DFT results

Fe<sub>3</sub>PaB (Pm-3m); r²SCAN; atomic volume 12 Å³/atom
KTl2SbBr6 (R3); HSE; calculated direct band gap 3.50 eV; bandgap calculated with spin–orbit coupling (SOC) 3.31 eV; calculated spin-orbit-corrected direct band-gap energy 3.31 eV
Sn<sub>3</sub>Rh<sub>4</sub>Sr<sub>2</sub>As (P-4m2); r²SCAN; DOS at the Fermi level 0.47 per eV per atom
Sr4CoO6 (R-3c); r²SCAN+U; effective valence band density of states (300 K) 5e+19 cm^-3; separation of the two highest valence bands in the VBM spin channel 0.18 eV; energy separation between the spin-up and spin-down valence-band maxima 0.22 eV
Mg4PdPt2 (R-3m); r²SCAN; enthalpy of formation -0.8 eV per atom
InY<sub>2</sub>SrO (P4/mmm); r²SCAN; ρλ product along the least favorable axis 36.8 ×10⁻¹⁶ Ω m²
Sr2Ni3AuSb4 (P-4m2); r²SCAN; enthalpy of formation -0.6 eV per atom
Sr<sub>5</sub>Si<sub>2</sub>N<sub>6</sub> (C2/c); r²SCAN; incompressibility 90 GPa